{"formula": "POBr3", "sg": "Pmn2_1", "case": "fixed POCl3 cell", "xc": "r²SCAN+D4", "harmonic mean of the directional hole effective masses [m_e]": 1.490}
{"formula": "InSiTe3", "case": "atomically thin sheet, -1.5% in-plane biaxial strain", "xc": "HSE06 hybrid DFT", "remark": "doubtful", "harmonic mean of the directional hole effective masses [m_e]": 0.311}